Calculated properties

H2O adsorbed on a full inhibitor layer of butylphosphonic acid (bound by BuPO3H2 + H* → PC4H10O3* + H2; 5.1 per nm²) on Si(100)-(2×1), with one H on each dimer atom (1.18 nm² cell) was studied in HSE06-D3(BJ)//r2SCAN+rVV10 (remark: r2SCAN+rVV10 missed its lab check on layers' densities and losses), where its molecular adsorption energy, E(surface + molecule) − E(surface) − E(molecule) equals -0.33 eV.
The reaction O-H* + Ru(tmm)(CO)3 → O-Ru(CO)3(tmm·H)* (Ru(tmm)(CO)3 = tricarbonyl(trimethylenemethane)ruthenium) at a full inhibitor layer of 3-hexyne (bound by hexyne + H* → C6H11*; 2.8 per nm²), less one molecule per cell, on OH-covered wurtzite CoO(0001) (5.7 bridging OH/nm²) as a model for the native oxide on Co (1.40 nm² cell) was studied in optB88-vdW//r2SCAN+rVV10 (remark: not checked against measurements; this method nearly closes the oxide's gap), where its saddle-point energy relative to the isolated reactants equals 0.47 eV, its activation energy from the adsorbed state equals 1.27 eV, its transition-state energy difference between the inhibited and uninhibited surfaces (inhibited − uninhibited, each at its best site) equals 0.30 eV and its energy of the adsorbed products relative to the separated reactants equals -0.04 eV.
Within ωB97M-V//r2SCAN+rVV10, the reaction Si-H* + Ru(PhEt)(Et-chd) → Si-Ru(Et-chd)(PhEt·H)* (Ru(PhEt)(Et-chd) = (1-ethyl-1,4-cyclohexadiene)(ethylbenzene)ruthenium) on 4H-SiC(0001) with 1 ML of H (one atop each surface Si) (0.98 nm² cell) (remark: r2SCAN+rVV10 missed its lab check on barriers; a higher saddle may lie on the way; a lower path may exist; on the hexagonally stacked one of this polytype's two terraces) is found to have a saddle-point energy relative to the isolated reactants of 1.89 eV.
Within r2SCAN+rVV10, tris(acetylacetonato)rhodium adsorbed on clean TiN(100) (1.78 nm² cell) (remark: crowded by its periodic images; the adsorbed molecule has a nearly broken bond) is found to have an adsorption-induced change in cell dipole moment, positive with the positive end outward of 0.10 e Å, a ΔWF upon adsorption of -0.13 eV, a ZPE correction to E_ads of -0.16 eV and a ΔS_ads^harm at 250 °C, 1 bar of -221 J/(mol K).
The reaction Ru(tmm)(CO)3 → RuC7H6O3* (in which the surface's O-H bond parts; Ru(tmm)(CO)3 = tricarbonyl(trimethylenemethane)ruthenium) at a full inhibitor layer of aniline (bound by aniline + OH* → C6H6N* + H2O; 3.3 per nm²), less one molecule per cell, on hexagonal-phase La2O3(0001) hydroxylated to 10.0 OH groups/nm² (1.20 nm² cell, gas at 10 Pa) was studied in transition-state theory on rev-vdW-DF2//r2SCAN+rVV10 (remark: not checked against measurements; other bonds change too; the product can fall back, so it assumes a further step that takes 1 s; the slab has a lower form; the surface has many forms, and lower ones may exist; with estimated vibrations), where its lg(r_net / s⁻¹) per site, competing pathways excluded, T = 150 °C equals -9.8, its lg(r_net / s⁻¹) per site, competing pathways excluded, T = 250 °C equals -10.8 and its lg(r_net / s⁻¹) per site, competing pathways excluded, T = 350 °C equals -11.5.
Within r2SCAN+rVV10, the reaction N-H* + Ru(C6H6)(chd) → N-Ru(C6H6)(chd·H)* (Ru(C6H6)(chd) = (benzene)(1,3-cyclohexadiene)ruthenium) on β-Si3N4(0001) with 6.0 OH/nm² and 6.0 NH/nm² (1.50 nm² cell) (remark: this method missed its lab check on barriers; a higher saddle may lie on the way; a lower path may exist; a spin crossing wasn't calculated; other bonds change too; the saddle may be that of another motion; the slab has a lower form) is found to have an activation energy from the adsorbed state of 3.00 eV and a saddle-point energy relative to the isolated reactants of 2.23 eV.
The reaction [C4H9S]* + HfCpCl3 → Cl* + [C4H9S]Hf(C5H5)Cl2 (HfCpCl3 = trichloro(cyclopentadienyl)hafnium) at a full inhibitor layer of butanethiol (bound by BuSH + OH* → C4H9S* + H2O; 3.3 per nm²), less one molecule per cell, on OH-terminated amorphous HfO2 (6.7 OH nm⁻²) (1.19 nm² cell, gas at 10 Pa) was studied in transition-state theory on optB88-vdW//r2SCAN+rVV10 (remark: not checked against measurements; an unconfirmed saddle; one patch of a glass that a learned potential made; with estimated vibrations), where its lg(r_net / s⁻¹) per site, competing pathways excluded, T = 150 °C equals -8.1, its lg(r_net / s⁻¹) per site, competing pathways excluded, T = 250 °C equals -2.9 and its lg(r_net / s⁻¹) per site, competing pathways excluded, T = 350 °C equals -1.2.
The reaction C5H7N2* + H2 → IMe + H* at a full inhibitor layer of 1,3-dimethylimidazol-2-ylidene (bound by IMe → C5H7N2* + ½ H2; 3.8 per nm²) on pristine Ru(0001) (1.57 nm² cell) was studied in r2SCAN+rVV10 (remark: this method missed its lab check on layers' densities and losses; a barrierless path may exist; the saddle may be that of another motion), where its activation energy from the adsorbed state equals 0.38 eV, its saddle-point energy relative to the isolated reactants equals 0.33 eV and its largest barrier from any local minimum along the path equals 0.57 eV.
H2 adsorbed on amorphous Al2O3 with 7.2 OH per nm², carrying the product of O-H* + Ru(acac)2(CO)2 → O-Ru(acac)(CO)2* + Hacac (2.22 nm² cell) was studied in ωB97M-V//r2SCAN+rVV10 (remark: not checked against measurements; one patch of a glass that a learned potential made; the slab has a lower form), where its molecular adsorption energy, E(surface + molecule) − E(surface) − E(molecule) equals -0.91 eV.
The reaction Ge-H* + SiCl4 → Ge-Cl* + SiHCl3 on Si0.5Ge0.5(100)(2×1) at 1 ML H coverage (one H on each dimer atom) (1.22 nm² cell) was studied in rev-vdW-DF2//r2SCAN+rVV10 (remark: not checked against measurements; one random arrangement of the alloy), where its energy of the adsorbed products relative to the separated reactants equals -0.29 eV, its E(separated products) − E(separated reactants) equals 0.00 eV and its energy cost of desorbing the volatile by-product equals 0.29 eV.
The reaction [C4H10Si]H* + HfCl4 → [C4H10Si]HfCl3* + HCl at a full inhibitor layer of butylsilane (bound by SiH3(nBu) → SiC4H11* + ½ H2; 4.7 per nm²), less one molecule per cell, on pristine W(110) (1.48 nm² cell, gas at 10 Pa) was studied in transition-state theory on rev-vdW-DF2//r2SCAN+rVV10 (remark: not checked against measurements; from a constrained structure, not a true saddle; the reference layer relaxed to a lower form; the top may be a constrained point on the way into the layer; with estimated vibrations), where its lg(r_net / s⁻¹) per site, competing pathways excluded, T = 150 °C equals -1.5, its lg(r_net / s⁻¹) per site, competing pathways excluded, T = 250 °C equals -1.4 and its lg(r_net / s⁻¹) per site, competing pathways excluded, T = 350 °C equals -1.3.
The reaction [C6H6O3P]* + Ru(tmm)(CO)3 → [C6H6O3P]Ru(tmm)(CO)2* + CO (Ru(tmm)(CO)3 = tricarbonyl(trimethylenemethane)ruthenium) at a full inhibitor layer of phenylphosphonic acid (bound by PhPO3H2 + OH* → PC6H6O3* + H2O; 3.4 per nm²), less one molecule per cell, on OH-terminated amorphous SiO2 (4.1 OH nm⁻²) (1.45 nm² cell, gas at 10 Pa) was studied in transition-state theory on rev-vdW-DF2//r2SCAN+rVV10 (remark: not checked against measurements; an unconfirmed saddle; one patch of a glass that a learned potential made; the slab has a lower form; with estimated vibrations), where its Arrhenius activation energy of the reaction from the adsorbed state at 250 °C equals 1.74 eV, its log10 of the forward rate constant from the adsorbed state (s⁻¹) at 250 °C equals -3.6, its log10(k_rev/s⁻¹) at 250 °C equals 9.4 and its log10 of the reaction probability at 250 °C equals -15.1.